DFT results

| Crystal | Symmetry | System | Method | Remark | Result |
|---|---|---|---|---|---|
| H interstitial near the SiO2–Si(111) interface | - | host a-SiO2, depth from interface 2: 2.0 Å, bonded neighbors: 1 O at q = +1, 1 H at q = -1 | r2SCAN | one site in one model; the defect moves or rebonds away from this site; the same calculation in HSE06 missed its lab check | E_t − E_v (+1/0), Si 0.42 eV; E_t − E_v (0/-1), Si 0.76 eV |
| B-Ta2O5 | C2/c, monoclinic | H_O, 8f Wyckoff site, 2 Ta neighbours, mean distance 1.92 Å | r2SCAN | - | Bader charge on H for defect charge state q = +1 -0.55 e |
| interstitial Al in amorphous Y2O3 | - | charge state q = +3, arithmetic mean over cells | HSE06 on r2SCAN geometries | not checked against measurements; a learned potential made the glass; may be too low, as a lower state was found | overall barrier to travel 10 Å from the most stable position 3.79 eV |
| the reaction N(CH3)2* + NH3* → HN(CH3)2* + NH2* on Mo(111) | - | - | rev-vdW-DF2 | not checked against measurements | reaction energy at infinite separation of the adsorbed species -0.07 eV |
| In2O3 (amorphous) | - | In atom (with a share of the trapped electrons; neighbours O at 2.07, 2.13 and 2.32 Å; nearest metal In at 2.99 Å; 2.37 Å from the defect) at an O vacancy holding one H (charge -1; as H on metal; the missing O was bonded to 3 In; nearest metals In at 2.1 Å, In at 2.4 Å, In at 2.5 Å, In at 3.2 Å and In at 3.6 Å) | LAK on r2SCAN geometries | such values missed their lab check, which had only other elements; a learned potential made the glass; it may ionize in a larger cell; metals trap two of the electrons, and in HSE06 such forms are almost never as stable as charge +1; includes a lasting rearrangement of the glass | ¹¹⁵In NQCC (C_Q) -393 MHz; η_Q 0.60 |
| a Ge dangling bond (backed by three O) near the interface of nitrided GeO2 on Ge(001) | - | 5.1 Å into the amorphous GeO2 from interface 1 | HSE06 | one site in one model; this method missed its lab check | isotropic hyperfine coupling constant A_iso of the 73Ge nucleus with the most spin density, charge state 0 -604.0 MHz |
| A-La2O3 | - | F_O, Wyckoff 1a site, coordinated by 6 La and 6 O, mean neighbour distance 2.94 Å | r2SCAN | - | nearest-neighbour distance d_NN of F (neighbour: La), charge +1 2.80 angstrom; off-center displacement of F (charge state +1) 0.01 angstrom |
| Si-terminated C49-TiSi2(021) slab (cell edges a < c < b) with adsorbed SiH3I | - | - | RPBE//rev-vdW-DF2 | the same calculation in rev-vdW-DF2 missed its lab check; some starts fell apart, so it may be short-lived | adsorption energy E_ads (negative = bound) 0.36 eV; formation energy relative to SiH4(g), HI(g) and H2(g) -0.25 eV |
| amorphous indium gallium zinc oxide (In:Ga:Zn = 1:4:1 in atomic ratio) with interstitial hydrogen | - | q = -1, H–Ga = 1.59 Å, H–Zn = 1.80 Å, nearest O at 2.50 Å from H | r2SCAN | a learned potential made the glass; this method's wavenumbers just missed their lab check | highest H vibrational frequency in the harmonic approximation 1931 cm⁻¹; Bader charge on H -0.45 e |
| a 3-atom W cluster on bare Si(100), with buckled dimers (p(2×2)) | - | lowest form found, unreacted with the surface | r2SCAN+rVV10 | this method missed its lab check; may include a change of the surface itself; an atom lies within the surface | energy gain per atom on clustering of isolated adatoms (positive if clustering is favourable) 0.43 eV; E_form per atom (vs. bulk metal) 2.23 eV; mean adsorption energy per atom relative to free atoms (positive = exothermic) 6.12 eV |
| (101) surface of α-cristobalite SiO2 with a single-silanol density of 4.9 nm⁻² | - | C atom (bonded to 2 H, O and C; one of 4 alike) of intact adsorbed Hf(OEt)4, at a coverage of 0.61/nm² | HSE06 ΔSCF on r2SCAN+rVV10 geometries | its lab check passed, but had no case like this; at best metastable, as a reacted form is lower | C 1s core-electron binding energy (CEBE) from the adsorbate-free substrate's vacuum level on a scale anchored to one measured line 291.48 eV |
| amorphous Al2O3 layer between (001)-oriented TaN electrodes with an additional 4.8 oxygen atoms per square nanometre | - | Ta atom (bonded to 6 N at 2.17 to 2.27 Å and 1 Ta at 2.71 Å; 2.3 Å into the electrode from the electrode's outer plane) in a stack | LAK ΔSCF on r2SCAN geometries | atoms' shifts narrowly missed their lab check; one small model of the interface; the stack has a lower, rebuilt form | Ta 4f binding energy relative to gas-phase TaF5 (solid referenced to the Fermi level, gas to the vacuum level) -12.00 eV; Ta 4f binding energy shift relative to the average peak position in the electrode interior -0.36 eV |
| Si0.5Ge0.5(100)-(2×1), with one H on each dimer atom | - | etch step (*Si)2Si(OH)2 + H2O(g) → (*Si)Si(OH)3 + *SiH (H2O breaking the Si-Si back bond; once the site has reacted with 1 H2O), at the Si that starts bonded to O at 1.64, O at 1.65, Si at 2.36 and Si at 2.36 Å, whose 2.36 Å bond breaks, 1.22 nm² cell | r2SCAN+rVV10 | one random arrangement of the alloy | zero-point contribution to the activation barrier measured from the adsorbed reactant -0.01 eV; ZPE(TS) − ZPE(separated reactants) 0.09 eV; zero-point energy correction to the adsorption energy prior to reaction 0.1 eV; change in zero-point energy from the separated reactants to the product 0.02 eV |
| 5-layer stack of BN in Ab Ca Ac Ba Ab stacking | - | stacking notation starts at the bottom, capitals mark anions | HSE06-D3(BJ) on r2SCAN+rVV10 geometries | not checked against measurements | electrostatic potential step Δφ across the slab (vacuum above minus below) -233.2 mV; out-of-plane 2D polarization (positive upward) -2.065 pC/m |
| PtAl | P213 | free-standing 1.03 nm thick (110) film, 18 atomic layers, both faces Al-terminated and cut 0.65 Å above the next Al/Pt layer | RPBE on rescaled r2SCAN geometries | - | electronic density of states at the Fermi energy, N(E_F) 0.340 states/(eV atom) |
| Σ7 (321)[-111] symmetric tilt grain boundary in rock-salt TiC | - | - | r2SCAN + Landauer transport | this method missed its lab check on pure metals' clean boundaries | RA 18.7 fΩ m²; mean electron reflection probability 85.9 %; Landauer G/A 0.04593 ×10¹⁵ S/m² |